First-principles data

[DFT (LDA)] PdAl4 (Ccce) (remark: doubtful): DOS within ~0.2 eV of E_F = 0.369 states/eV per atom
[DFT-r2SCAN] Sc2InHf2N5 (R-3m), at 12 GPa: DOS within ~0.2 eV of E_F = 0.035 states/eV per atom
[revPBE+D3(BJ)+U] SnCuO2, 2D sheet (remark: doubtful): DOS within ~0.2 eV of E_F = 0.293 states/eV per atom
[DFT-PBE] beta-AuCd, +2.4% biaxial strain in the (001) plane, other dimensions held: DOS within ~0.2 eV of E_F = 0.263 states/eV per atom, average electron speed at the Fermi level = 14.75 10⁵ m/s, energy relative to the unstrained structure = 12.04 meV/atom, avg. in-plane stress (+ = tension) = 3.956 GPa
[DFT-PBEsol] ScP2S4I (P4/mmm): DOS within ~0.2 eV of E_F = 0.281 states/eV per atom
[DFT-PBEsol] FeNiBr4, 2D sheet: DOS within ~0.2 eV of E_F = 0.740 states/eV per atom, degree of spin polarisation around E_F = -99.90 %, maximum atom-resolved spin moment = 3.493 μB
[DFT-PBEsol] Ni2InSb (Pmma): DOS within ~0.2 eV of E_F = 0.466 states/eV per atom
[rev-vdW-DF2] WB4 (Immm), +1.5% biaxial strain in the (001) plane, other dimensions held: DOS within ~0.2 eV of E_F = 0.087 states/eV per atom
[DFT (LDA)] Sn2CGe (P-6m2): DOS within ~0.2 eV of E_F = 0.694 states/eV per atom, elastic stiffness constant C11 = 78.17 GPa, elastic stiffness constant C12 = 126.2 GPa, elastic stiffness constant C13 = 34.12 GPa, elastic stiffness constant C33 = 51.28 GPa, elastic stiffness constant C44 = -3.80 GPa
[DFT (LDA)] Mg5In (P-62m), -1.5% uniaxial strain along [0001] (remark: doubtful): DOS within ~0.2 eV of E_F = 0.391 states/eV per atom
[DFT-PBEsol] PtPd2NiSi4 (Pm), +0.75% uniaxial strain along [010]: DOS within ~0.2 eV of E_F = 0.295 states/eV per atom
[DFT (LDA)] Nb4VC2N3 (P-6m2): DOS within ~0.2 eV of E_F = 0.491 states/eV per atom
[DFT (LDA)] WC-type TaC (P-6m2): DOS within ~0.2 eV of E_F = 0.780 states/eV per atom, average electron speed at the Fermi level = 3.859 10⁵ m/s
[DFT-PBE] CoCu3 (Cmmm), +3% uniaxial strain along [100], other dimensions held: DOS within ~0.2 eV of E_F = 0.697 states/eV per atom, average electron speed at the Fermi level = 3.400 10⁵ m/s, degree of spin polarisation around E_F = -50.78 %, maximum atom-resolved spin moment = 1.377 μB
[DFT (LDA)] NbMoS3Se (P3m1): DOS within ~0.2 eV of E_F = 0.460 states/eV per atom
[optB88-vdW] 1T-TiTe2 (P-3m1): DOS within ~0.2 eV of E_F = 0.462 states/eV per atom, average electron speed at the Fermi level = 3.667 10⁵ m/s
[DFT-PBE] Ni4AgZn5 (P4/mmm): DOS within ~0.2 eV of E_F = 0.344 states/eV per atom
[PBE+rVV10L] MoVS2Se2 (P-6m2), +0.75% biaxial strain in the (0001) plane: DOS within ~0.2 eV of E_F = 0.417 states/eV per atom, degree of spin polarisation around E_F = -49.04 %, maximum atom-resolved spin moment = 0.661 μB
[DFT-r2SCAN] ordered Zr0.5Ti0.5N (R-3m): DOS within ~0.2 eV of E_F = 0.379 states/eV per atom, average electron speed at the Fermi level = 7.087 10⁵ m/s
[DFT-r2SCAN] HfOs (Pm-3m), -2% biaxial strain in the (111) plane: DOS within ~0.2 eV of E_F = 0.132 states/eV per atom
[DFT-PBEsol] Sr2ScReO6 (Fm-3m), +2.25% biaxial strain in the (001) plane: DOS within ~0.2 eV of E_F = 0.433 states/eV per atom, energy relative to the unstrained structure = 13.71 meV/atom, avg. in-plane stress (+ = tension) = 7.500 GPa
[DFT-PBEsol] ordered Zr0.5Ti0.5Si2 (Amm2), +3% biaxial strain in the (001) plane, other dimensions held: DOS within ~0.2 eV of E_F = 0.276 states/eV per atom, energy relative to the unstrained structure = 29.60 meV/atom, avg. in-plane stress (+ = tension) = 9.802 GPa
[DFT (LDA)] FeNiB2 (Amm2), -0.5% biaxial strain in the (001) plane: DOS within ~0.2 eV of E_F = 0.440 states/eV per atom, average electron speed at the Fermi level = 3.151 10⁵ m/s, degree of spin polarisation around E_F = 5.72 %, maximum atom-resolved spin moment = 1.063 μB
[TPSS] FeCo3 (Pmm2), +1% biaxial strain in the (001) plane, other dimensions held: DOS within ~0.2 eV of E_F = 1.089 states/eV per atom, average electron speed at the Fermi level = 2.314 10⁵ m/s, degree of spin polarisation around E_F = -69.90 %, maximum atom-resolved spin moment = 2.469 μB